PBE predicts that La1 Ni2 Si2 (I4/mmm, no. 139) has an electronic DOS in a window of about ±0.2 eV centered on the Fermi energy of 0.761 states/eV per atom, a direction-averaged Drude plasma frequency of 4.519 eV, an in-plane Drude plasma frequency of 4.132 eV, an ω_p ∥ c of 5.207 eV, a (ρλ)_avg over directions of 11.50 10⁻¹⁶ Ω m² and a basal-plane resistivity scaling figure of merit (ρ_0λ) of 12.68 10⁻¹⁶ Ω m².

PBE gives TaNbCo6 (P4/mmm) (at 16 GPa) a (V − V_0)/V_0 of -5.627 %.

PBEsol predicts that Se4 Ta1 V1 (P-6m2, no. 187) (biaxially strained by -0.8% in the (0001) plane) has a calculated band gap E_g of 0.0 eV.

r2SCAN gives Al1 B4 Ga1 N6 (Pm, no. 6) a length of lattice vector a of 4.780 Å, a b-axis length of 2.765 Å, a cell length c of 6.830 Å, a ρ_calc of 4.120 g/cm3, an average nearest-neighbor distance of 1.593 Å and a conventional unit-cell parameter β of 90.08 deg.